Simulation summary

[r2SCAN+rVV10] Sr3Au2Zn2Sb4 (P-3m1): DOS at EF = 0.033 per eV per atom
[r2SCAN + SOC] CaLa2SnO6 (R3): r2SCAN gap with SOC = 4.60 eV
[r²SCAN] La2SnSi2 (P4/mbm): real part of the dielectric function at 633 nm = 0.35, imaginary part of the dielectric function at 633 nm = 21
[r2SCAN+rVV10] Tl2AgICl6 (C2/m): electron effective mass along b = 0.18 m₀, effective mass mn* for electrons 4° away from the a axis = 2.4 m₀, electron effective mass along a direction 4° from the reciprocal axis c* = 11 m₀
[HSE06] Na3PtPu3S8 (R-3m): calculated minimum direct band gap = 1.63 eV
[r²SCAN] Ti2Pd2Au3 (C2/m): dNN(Ti–Pd) = 2.69 angstrom, Au–Au nearest-neighbor distance = 2.75 angstrom, dNN(Ti–Au) = 2.76 angstrom
[r2SCAN shifted to the HSE06 gap] CaGe(SO4)3 (R3c): static index of refraction (electronic only) = 1.60, ion-clamped dielectric constant = 2.57, index of refraction at 589 nm = 1.62, double refraction at long wavelengths = 0.000, optical anisotropy Δn (589 nm) = 0.000, Abbe value = 66
[r²SCAN] YScCu10 (Pmmm): unscreened plasma frequency = 5.51 eV, rms electron group velocity at EF = 5.91 ×10⁵ m/s, ρ0 × λ = 10.4 ×10⁻¹⁶ Ω m², lowest free-carrier plasma energy = 4.26 eV, ħω_p (max) = 7.34 eV, ρλ product along the best axis = 6.38 ×10⁻¹⁶ Ω m²
[r²SCAN] PuPt5 (F-43m): ΔHf = -0.59 eV/atom [experimental value: PuPt5 (phase not stated): formation enthalpy = -265 kJ/mol (298 K, Knudsen effusion mass spectrometry)]
[r²SCAN] In2GeF6 (Fm-3m): ΔHf = -2.32 eV/atom
[r²SCAN] CaMg8 (I4/mmm): spectral reflectance R(λ) at 450 nm = 85 %, spectral reflectance R(λ) at 550 nm = 86 %, spectral reflectance R(λ) at 633 nm = 86 %, spectral reflectance R(λ) at 650 nm = 86 %
[r2SCAN+U] Ba3Mo2O2(PO4)4 (P-1): electron effective mass at 2° from the b axis = 8.1 m₀, electron effective mass m* along a direction tilted 2° from the reciprocal axis a* = 30 m₀
[HSE06] MoP2O7 (P21/c): calculated Eg = 2.03 eV
[HSE06] SrCo(CO3)2 (P-1): calculated minimum direct band gap = 4.88 eV
[r²SCAN] Rb3Co(CN)6 (rubidium cobalticyanide) (P21/c): mean Bader effective charge QB of Rb = 0.90 e, mean Bader effective charge QB of Co = 1.01 e, mean Bader effective charge QB of C = 0.86 e, mean Bader effective charge QB of N = -1.48 e
[r²SCAN] Pd5SiSb (P4/mmm): Pd 4d orbital occupancy per atom = 9.3, band center ε_4d − EF of occupied Pd states = -3.40 eV, Si 3p orbital occupancy per atom = 2.7, band center ε_3p − EF of occupied Si states = -4.44 eV, Sb 5s orbital occupancy per atom = 1.6, band center ε_5s − EF of occupied Sb states = -10.08 eV